Fe/GaSe monolayer with one upper-face Se monovacancy (one Fe atom, no substrate) by HSE06+rVV10 on r²SCAN+rVV10 geometries (remark: the same calculation in r2SCAN+rVV10 missed its lab check) -> adsorption energy at the most stable site, relative to the isolated atom (positive = bound) 3.48 eV, E_TS (through-sheet penetration, free atom = 0) -1.08 eV, energy change from an adatom on the pristine sheet to the most stable site -3.13 eV, E_TS for penetration vs. adatom on the pristine sheet -0.73 eV
monoclinic (P21/c) HfO2 with Ba on 3.12% of the cation sites and compensating vacancies on 1.56% of the O sites, clamped to the polar phase's (001) plane at 0% biaxial strain, in its own lowest orientation, one quasi-random Hf31BaO63 cell by DFT-r2SCAN (remark: not checked against measurements) -> computed E_gap (counting any defect levels) 4.61 eV
HCOOH adsorbed on bare Ru(0001), coverage 0.99 per nm², reacted: split into CHO2 (on Ru) and H (on Ru), 1 C-H bond opened by vdW-DF2 (remark: the same calculation in r2SCAN+rVV10 missed its lab check; other products may be lower) -> reactive adsorption energy from the gas (negative if exothermic) -0.69 eV
L12 Al3Lu(111) roughened by a half-monolayer strip of its own atoms between two straight steps, step separation ~15.3 Å, 180 Å² surface supercell by PBEsol + Boltzmann transport (remark: the same calculation in r2SCAN missed its lab check on pure metals) -> diffuse scattering fraction 1 - p (0 for specular scattering) 0.645, surface-scattering contribution to the resistivity–thickness product per surface, thick-film limit, averaged over current directions 13.67 μΩ cm nm, thick-film resistivity increase times thickness per surface for current along [101̄], parallel to the steps 11.42 μΩ cm nm, (ρ − ρ_bulk)·t per surface of a thick film (current along [12̄1], ⊥ steps) 15.81 μΩ cm nm
α-quartz SiO₂ (P3₂21, no. 154), Ag replacing Si, charge-state-specific ground-state geometry by DFT-r2SCAN (remark: depends on the cell's size; not checked against measurements) -> lowest eigenvalue of the elastic dipole tensor in charge state -1, with the Fermi level at the VBM (positive for lattice expansion) 2.8 eV, second-largest principal value of the elastic dipole tensor P_ij at q = -1 with the Fermi level at the valence band edge (positive sign for expansion) 3.1 eV, maximum eigenvalue of the elastic dipole tensor P_ij for q = -1 and E_F = E_VBM (positive = expansive) 14.5 eV
gas-phase reaction AlEt3(NH2Me) → AlEt3 + MeNH2 by a collision-limit estimate on r²SCAN-D4//PBE0-D3(BJ) (remark: not checked against measurements) -> log10 of the upper-bound first-order rate constant (s⁻¹) in the high-pressure limit at 200 °C 5.9, log10 of the upper-bound first-order rate constant (s⁻¹) in the high-pressure limit at 300 °C 8.1, log10 of the upper-bound first-order rate constant (s⁻¹) in the high-pressure limit at 400 °C 9.6
splitting of adsorbed AlCl₃ into adsorbed AlCl₂ and one chlorine adatom on the Al-terminated (001) face of theta-phase CuAl₂ precovered with copper at an areal density of 21.9 atoms/nm², cell cross-section 1.46 nm^2 by optB88-vdW//rev-vdW-DF2 (remark: the same calculation in rev-vdW-DF2 missed its lab check on clean surfaces' barriers; the layer has a lower arrangement that the search missed; the barrier may be too high, as the path starts above the reactants' lowest state; the saddle has no imaginary mode on a rigid slab; the surface itself rearranges; counts from the reactant's rearranged layer; the top may be too high, as its layer is in a higher form than the reactant's; the layer is metastable; the saddle is mainly another motion than the bond's breaking) -> transition-state level on the energy profile, with the gas-phase reactant as zero -1.50 eV, change in apparent activation energy relative to the clean surface, both measured from the gas phase 0.14 eV
Nb-doped ZnO (P63mc, 2.08% of Zn sites substituted, 8.8×10²⁰ cm⁻³), periodic array of neutral dopants, at the undoped r2SCAN lattice, site symmetry m, no spin-orbit coupling by TASK on r²SCAN geometries (remark: not checked against measurements; another form is close in energy, and other methods may prefer it; dopant states pin the Fermi level, so the carrier count is an estimate) -> Nb contribution to the conduction band minimum 0.8 %, CBM exchange splitting ΔE_ex (minority − majority) 0.035 eV
aqueous conversion of [SbCl3(H2O)] (seesaw, singlet) to [SbCl3(H2O)2] (square pyramidal, singlet), water in the balanced reaction taken as liquid by ωB97M-V/SMD//B3LYP-D4 with no outer waters (remark: not checked against measurements) -> standard-state Gibbs free energy change (25 °C) 8.5 kJ mol⁻¹
aqueous conversion of [Cd(C2H8N2)(H2O)4]²⁺ (octahedral, singlet, ligand bound by 2 amine N) to [Cd(C2H8N2)(H2O)4]²⁺ (trigonal prismatic, singlet, ligand bound by 2 amine N), ligand, in any protonation state: ethylenediamine by ωB97M-V/SMD//B3LYP-D4 with 12 explicit outer waters and a learned potential's vibrations (remark: not checked against measurements; unsure by about 10 kJ/mol) -> standard-state Gibbs free energy change (25 °C) 2.0 kJ mol⁻¹
gas-phase ion-pair formation e⁻ + TiCl3(OSiMe3) → TiCl2(OSiMe3)⁺ (rearranged) + Cl⁻ + e⁻ by PBE0-D3(BJ)//ωB97X-D3(BJ) (remark: not checked against measurements) -> thermochemical reaction threshold ΔE(0 K) 7.94 eV
Mo(110) (clean surface), reaction C2H5S* → C2H5* + S* at a full inhibitor layer of diethyl sulfide (bound by Et2S → C2H5S* + C2H5*; 2.6 per nm²), simulation cell cross-section 1.54 nm² by transition-state theory on optB88-vdW//r²SCAN+rVV10 (remark: r2SCAN+rVV10 missed its lab check on layers' densities and losses; other bonds change too; the reference surface relaxed to a lower form) -> Arrhenius activation energy of the forward reaction at 250 °C 0.40 eV, log10 of the forward rate coefficient in s⁻¹ at 250 °C 9.6, log10 of the site-normalised forward rate (s⁻¹) at 250 °C, reverse step neglected 9.6
B + Ca system (two neutral atoms in free space), lowest-energy state found, zero impact parameter, as a function of c.m. collision energy by scalar-relativistic ωB97M-V (remark: not checked against measurements) -> minimum interatomic separation R_min in a collision at 1000 eV 0.3022 angstrom, minimum interatomic separation R_min in a collision at 3000 eV 0.1758 angstrom
substitutional Pt on the Ni site 0.7 Å below the Ni-terminated δ-Ni₂Si(100) surface, unit cell with b < a < c by RPBE on rescaled rev-vdW-DF2 geometries (remark: the same calculation in rev-vdW-DF2 missed its lab check on pure metals) -> segregation energy relative to the equivalent site 3.8 Å below the surface (negative if this site is favored) -0.48 eV
wurtzite AlN(0001) sandwiched between short-circuited N-terminated WN(0001) electrodes, 8 cation layers, NiAs-type WN pseudomorphic to the film, single ferroelectric domain, abrupt junctions by TASK on r²SCAN+rVV10 geometries (remark: the same calculation in r2SCAN+rVV10 missed its lab check; an electrode reconstructed; sensitive to spin; includes any change in the interface's bonding) -> change in electron barrier height on polarisation reversal (pointing away from the electrode minus towards it) -0.17 eV
the gas-phase reaction SiCp(OMe)3 → Si(OMe)3 + Cp by r²SCAN-D4//PBE0-D3(BJ) (remark: not checked against measurements) -> enthalpy of bond dissociation at 298 K 305.7 kJ mol⁻¹
solid NiCl₂ (R-3m), etch reaction NiCl2(s) + 2 H(Me2amd)(g) → Ni(Me2amd)2(g) + 2 HCl(g) (Me2amd = N,N'-dimethylacetamidinate) by r²SCAN+rVV10 -> total reaction energy per atom removed 2.93 eV
otherwise H-covered Si(001) with a (2×1) reconstruction, reaction PH3(g) → PH2* + H* (dissociative adsorption) at the two atoms of one dimer (bare Ge and bare Ge), periodic surface cell, 2.36 nm² by transition-state theory on RPBE//r²SCAN+rVV10 (remark: r2SCAN+rVV10 missed its lab check on barriers) -> decadic logarithm of the rate per available site in 1/s, from the gas phase over the barrier, at 1 Torr and 400 °C -0.7, decadic logarithm of the rate per available site in 1/s, from the gas phase over the barrier, at 1 Torr and 600 °C 0.1, decadic logarithm of the rate per available site in 1/s, from the gas phase over the barrier, at 1 Torr and 800 °C 0.6, decadic logarithm of the rate per available site in 1/s, from the gas phase over the barrier, at 1 Torr and 1000 °C 0.9, log10 k (s⁻¹) for barrier crossing from the adsorbed state, 400 °C 7.0, log10 k (s⁻¹) for barrier crossing from the adsorbed state, 600 °C 8.2
amorphous In-Ga oxide (In:Ga = 3:1), O atom (bonded to 2 In and 1 Ga; 3.90 Å from the defect) at an O vacancy holding two H (charge +2; as one H on metal and a hydroxyl; the missing O was bonded to 1 In and 2 Ga; nearest metals In at 1.8 Å, Ga at 1.8 Å, Ga at 2.7 Å, Ga at 2.9 Å and Ga at 3.5 Å) by DFT-r2SCAN (remark: not checked against measurements; a learned potential made the glass; without the cell's charged background, about 0.2 eV higher per unit of positive charge; with the core hole its sign may differ) -> O 1s binding energy shift in the initial-state approximation, relative to the O mean in the pristine film -0.14 eV, initial-state contribution to the O 1s binding energy shift, referenced to the same atom with no defect present 0.09 eV
amorphous Al3O3N, one H2 molecule, at one cell's bottleneck, in a ring of 4 Al, 1 N and 3 O atoms, centred 0.94 Å from the nearest atom of the undisturbed glass, closest contact H to O 1.60 Å by transition-state theory on r²SCAN+rVV10 (remark: not checked against measurements; a learned potential made the glass; bonds of the glass change; for the intact gas, which may also react with the glass; uncertain by an order of magnitude or more; a real film may be far more permeable) -> log₁₀[P/(mol m⁻¹ s⁻¹ Pa⁻¹)] (that cell, dilute gas, 25 °C) -57.2, log₁₀[P/(mol m⁻¹ s⁻¹ Pa⁻¹)] (that cell, dilute gas, 200 °C) -41.2, log₁₀[P/(mol m⁻¹ s⁻¹ Pa⁻¹)] (that cell, dilute gas, 400 °C) -33.1
B in fcc Rh (at the Σ7 (321)[1̄11] STGB), solute in interstitial positions, 1.23 per nm² of boundary area by PBEsol + Landauer transport (remark: the same calculation in r2SCAN missed its lab check on pure metals' clean boundaries; may not be converged) -> added area-specific resistance vs. the undoped boundary -0.009 fΩ m², area-specific resistance 0.498 fΩ m², mean electron reflection probability 53.3 %, Landauer conductance per unit area 1.071 ×10¹⁵ S/m²
Rh(cyclo[CCHCHCHCH])(C2H4)2 adsorbed on Si-terminated MnP-type RhSi(011) (axes b < a < c) by RPBE//rev-vdW-DF2 (remark: the same calculation in rev-vdW-DF2 missed its lab check) -> formation energy (reference species: Rh(s), CH₄(g), H₂(g)) 11.69 eV
atomic B adsorbed on Ru/Si-terminated CsCl-type RuSi(110) by rev-vdW-DF2 -> net charge of the adsorbed species by Bader analysis -1.16 e, ΔΦ_ads at an area of 0.97 nm² per adsorbate -0.03 eV, highest harmonic vibrational frequency of the adsorbate 808 cm^-1
wurtzite AlN (P6₃mc, no. 186), H replacing N by DFT-HSE06 (remark: the host's gap may be too narrow) -> (+2/0) transition level above the valence band 3.17 eV, (+2/0) transition level below the conduction band 2.43 eV, (0/−1) acceptor level above the valence band 4.85 eV, (0/−1) acceptor level below the conduction band 0.75 eV, (−1/−2) double acceptor level above the valence band 5.18 eV, (−1/−2) double acceptor level below the conduction band 0.42 eV
gas-phase ion-pair formation e⁻ + SiHMe(OEt)2 → SiH(OEt)2⁺ + CH3⁻ + e⁻ by B2GP-PLYP-D3(BJ)//ωB97X-D3(BJ) (remark: not checked against measurements) -> thermochemical reaction threshold ΔE(0 K) 10.08 eV
gas-phase ion-pair formation e⁻ + IrCp(C2H4) → Ir(C2H4)⁺ + Cp⁻ + e⁻ by CCSD(T)//ωB97X-D3(BJ) (remark: not checked against measurements) -> thermochemical reaction threshold ΔE(0 K) 9.79 eV
amorphous In-Ga-Zn-O (In:Ga:Zn = 5:1:3), O atom (bonded to 2 In, 1 Ga and 1 Zn; 3.08 Å from the defect) at an O vacancy (charge 0; the missing O was bonded to 1 Ga and 2 Zn; nearest metals Ga at 1.6 Å, Zn at 1.7 Å, Zn at 1.7 Å, Zn at 3.0 Å and Zn at 3.2 Å) by LAK on r²SCAN geometries (remark: such values missed their lab check; a learned potential made the glass) -> ¹⁷O QCC (C_Q) 1.78 MHz
the aqueous cleavage of the Y-O bond of YCl2(H2O)-OY(OH)2(H2O) (a cluster model of Y2O3) by HF with H3O⁺, 3 further explicit waters, etchant at 1 mol/L, its parts already together, a path on which the metal first binds the new group by PBE0-D3(BJ)/SMD//B3LYP-D4 (remark: this method missed its lab check; includes the metal's uptake of water; the metal may hold too few waters; forms with a further bridge, which can be much lower, were left out) -> relative Gibbs energy of the pre-reactive complex (25 °C, separated reactants as zero) -167.1 kJ mol⁻¹, ΔG‡(TS1) vs. separated reactants (Y–F formation, 25 °C) -145.8 kJ mol⁻¹, Gibbs free energy of the intermediate (bond intact, new non-water ligand on the metal) relative to the separated reactants at 25 °C -195.5 kJ mol⁻¹, ΔG_TS2 relative to the free reactants (Y-O breaking, T = 25 °C) -146.7 kJ mol⁻¹, ΔG of the product complex vs. separated reactants (25 °C) -159.9 kJ mol⁻¹
t-phase HfO₂ (space group P42/nmc) with 12.5 cation% Ti, ε_xx = ε_yy = +2% referred to the polar phase's (001) plane, this phase's own lowest-energy orientation, one SQS realization, Hf₂₈Ti₄O₆₄ by r²SCAN+rVV10 (remark: the tetragonal cell is distorted, and is tetragonal only on average) -> unit-cell volume per cation site 33.65 Å3, σ_∥ (mean in-plane stress, tensile positive) 3.1 GPa
CaRhIn (Pnma, no. 62), r2SCAN-optimized geometry with lattice parameters b < a < c by LAK -> (ρ₀λ)_a, constant mean free path 17.2 ×10⁻¹⁶ Ω m², ρλ along the b axis at constant λ 12.3 ×10⁻¹⁶ Ω m², ρλ along the c axis at constant λ 16.3 ×10⁻¹⁶ Ω m², ρ×λ figure of merit (constant mean free path, from the isotropic average of the conductivity tensor) 14.9 ×10⁻¹⁶ Ω m²
InGaZnO₄ (P2/m, no. 10), native O interstitial complexed with an interstitial H atom, cation-ordered structure, total magnetic moment 1 μB for q = +2 and 0 μB for q = +1, metastable configuration at q = +1 by DFT-r2SCAN (remark: the pair isn't bound at some charges; one charge would lose its carrier to a band; such energies were too low in their lab check) -> E_em for electron capture at q = +2 (vertical, if radiative) 0.98 eV, vertical valence-band-to-defect transition energy, initial charge +2 0.81 eV
Ge (Fd-3m), Sn on Ge's site at the 90° Shockley partial, Burgers vector 1/6⟨112⟩, line along ⟨110⟩, glide plane (111), core structure: glide set, with the single-period reconstruction, one defect per 16.1 Å of line by DFT-r2SCAN (remark: this method missed its lab check in Si) -> dislocation binding energy for a Fermi level 0.02 eV above the valence band maximum, positive if attractive 0.35 eV, dislocation binding energy for a Fermi level 0.25 eV above the valence band maximum, positive if attractive 0.35 eV